Computed values

gaseous GeMeF3⁻, doublet, anion of: trifluoro(methyl)germane
functional: ωB97X-D3(BJ)
largest F-Ge-F angle: 164 degrees